Simulation summary

[PET-OMAD-S (machine-learned potential)] Sc4Te5Se [C2]: cell volume per atom = 28 A^3/atom
[r²SCAN] MgCdHg2S4 [Pm]: wavenumber of the lowest-lying optical phonon at the Brillouin zone centre (negative if imaginary) = 23.03 cm-1
[GGA-PBEsol] CaIn2Te4 [Cccm]: B0 = 28 GPa
[r²SCAN] SrAl2C2 [P-3m1]: unit-cell parameter a = 3.519 Å, unit cell dimension c = 6.587 Å, density = 3.894 g/cm3, mean nearest-neighbour distance = 2.237 Å, minimum first-shell distance around Al = 2.086 Å, first-shell Al bond distance (max.) = 2.139 Å